At the HSE06 level, a single oxygen vacancy flanked by 2 N that substitute for 2 O, near the interface of amorphous HfO<sub>2</sub> on amorphous InGa<sub>3</sub>Zn<sub>2</sub>O<sub>8</sub> (0.7 angstroms inside the InGa<sub>3</sub>Zn<sub>2</sub>O<sub>8</sub> (amorphous) from interface 1) (remark: one site in one model; one charge is only metastable; the glass itself may hold the carrier; involves a charge at which two N have bonded as N2 or its anion; the defect moves or rebonds away from this site; a nearby site is lower; a lower state of another sort isn't counted; includes a wider rearrangement of the stack; this method missed its lab check) shows a (+6/+5) charge transition level above the VBM of amorphous InGa<sub>3</sub>Zn<sub>2</sub>O<sub>8</sub> of 2.97 eV.
At the HISS level, near-interface C_O in an a-Al<sub>2</sub>O<sub>3</sub>/a-InGa<sub>3</sub>Zn<sub>2</sub>O<sub>8</sub> stack (1.0 angstroms inside the InGa<sub>3</sub>Zn<sub>2</sub>O<sub>8</sub> (amorphous) from interface 1) (remark: one site in one model; a metastable level in HSE06; the glass itself may hold the carrier; the same calculation in HSE06 missed its lab check) shows a (-1/-2) charge transition level above the VBM of amorphous InGa<sub>3</sub>Zn<sub>2</sub>O<sub>8</sub> of 3.72 eV.